| formula | system | theory | result |
|---|---|---|---|
| gaseous [Sb(OtBu)3]2 | - | PBE0-D3(BJ) | r_min(Sb–O), centre to ligand 1.941 Å; largest Sb-O separation between central Sb and a ligand O 1.972 Å; intrinsic atomic orbital charge on the central Sb 1.42 e; q(Sb) of the central atom from Bader analysis 1.93 e; through-space distance between the two central atoms 3.954 Å |
| gaseous Sb(OEt)3 | name: triethoxoantimony | ωB97X-D3(BJ) | shortest Sb–O bond length (central atom to ligand) 1.931 Å; longest Sb(center)–O(ligand) distance 1.955 Å; smallest angle subtended at antimony by two bonded oxygen atoms 93 °; widest O–Sb–O angle 101 ° |